[HSE06 hybrid DFT] Be2SiC2 [P-4m2]: theoretical least direct gap = 1.79 eV
[r2SCAN+rVV10] Hg2K12AsTe5 [R-3m, rhombohedral]: density = 3.26 g/cm³, energy above competing phases = 12 meV/atom, cohesive energy = 2.40 eV/atom